Calculated properties

We ran r2SCAN+rVV10 on Na4(BH4)3Br (#121) and found that its net spin moment is 0.00 Bohr magnetons per atom.

When NaZr2NS2 (#164) is calculated with DFT (r2SCAN), the net spin moment is 0.00 Bohr magnetons per atom.

When Ni3B (trinickel boride) (#62) is calculated with r2SCAN+rVV10, the net spin moment is 0.00 Bohr magnetons per atom.

We ran DFT (r2SCAN) on TlTi6O4N4 (#59) and found that its net spin moment is 0.00 Bohr magnetons per atom.